the reaction Mo(CH2CHCH2)Cp(CO)2* → Mo(cyclo[CCHCHCHCH])(CH2CHCH2)(CO)2* + H* on Mo(110) precovered with 11.4 H per nm² (1.75 nm² of surface per periodic cell) was studied in rev-vdW-DF2 (remark: this method missed its lab check on clean surfaces' barriers; an adsorbed state may be short-lived), where its forward activation barrier from the adsorbed reactant equals 1.78 eV.
Within rev-vdW-DF2, removal of the CH2C(CH)CH2 ligand from adsorbed Ru(CH2C(CH)CH2) on Ru(10-15) to form Ru* + CH2C(CH)CH2* (remark: this method missed its lab check; the barrier may be too low, as DFT didn't follow the whole path) is found to have a forward activation barrier from the adsorbed reactant of 0.55 eV.